- (101)-oriented α-cristobalite SiO₂ with a single-silanol surface concentration of 4.9 × 10¹⁴ cm⁻², intact adsorbed CF3COOH, coverage 0.61 × 10¹⁴ cm⁻²: r²SCAN on r²SCAN+rVV10 geometries vacuum-level shift upon adsorption (vs. the adsorbate-free surface) 0.01 eV